Computed values

With rVV10, we obtain for a sheet of InGeS3 (space group C2/m, monoclinic) (N = 2 layers) a calculated smallest direct gap of 0.946 eV. Calculations on Ti incorporated on the Nb sublattice in NbLiTe2 (space group P63/mmc, hexagonal) (1/8 substitution) with r2SCAN+D3(BJ)-ATM yield a calculated widest gap near the Fermi level of 0.498 eV and a calculated gap between filled and empty levels of 0.000 eV. Calculations on B substituting for C in Ti3AlC2 (space group P63/mmc) (1 in 16) with PET-MAD-S 1.6 (machine-learned potential) yield a substitution energy of 1.60 eV. With rev-vdW-DF2, we obtain for SnPt2Se6 (space group P-31m) (remark: doubtful: the gap is so narrow that the bands may be inverted) a hole mass (harmonic mean over directions) of 0.357 m_e.